Computed values

[PBEsol+SOC] VSnS3Se (P3m1): near-Fermi-level density of states (DOS, window half-width ≈ 0.4 eV) = 0.544 states/eV per atom, highest atom-resolved orbital moment mL in absolute value = 0.019 Bohr magnetons